{"compound": "EuAgSeF", "space_group": "P4/nmm", "system": "+3% uniaxial deformation along [110], cell otherwise fixed", "method": "PBEsol+U", "net magnetic moment [μB per atom]": 1.75}
{"compound": "vanadium disulfide", "space_group": "P6₃mc", "method": "r2SCAN+rVV10", "net magnetic moment [μB per atom]": 0.33}
{"compound": "Ba₂Co₂Zn", "space_group": "R3̄m", "method": "DFT (LDA)", "net magnetic moment [μB per atom]": 0.39}
{"compound": "CoAlGe", "space_group": "P4/nmm", "system": "+2% (110) biaxial strain, out-of-plane dimension fixed", "method": "DFT-PBEsol", "net magnetic moment [μB per atom]": 0.14}
{"compound": "HfRhCo₄", "space_group": "F4̄3m", "system": "lattice fixed to that of NbRhCo₄", "method": "DFT-PBEsol", "net magnetic moment [μB per atom]": 1.01}
{"compound": "half-Heusler GdPdSb", "method": "DFT-r2SCAN", "net magnetic moment [μB per atom]": 2.33}
{"compound": "Fe₃GaSi₂", "space_group": "P6/mmm", "method": "HSE12", "net magnetic moment [μB per atom]": 0.00}
{"compound": "WFe2Ni", "space_group": "P4/mmm", "system": "at 2.5 GPa", "method": "DFT-PBEsol", "net magnetic moment [μB per atom]": 0.37}